galena (lead sulfide), (001) face, film thickness 9.0 Å by revTPSS → CBM depth below vacuum 3.41 eV [experiment: PbS (Fm-3m): electron affinity = 4.6 eV (300 K)]
Nb3N5 in Cmcm, orthorhombic, (001) face, film thickness 10.3 Å by PW91 (remark: doubtful: it includes the strain energy of another functional's geometry) → surface formation energy 1.41 J/m²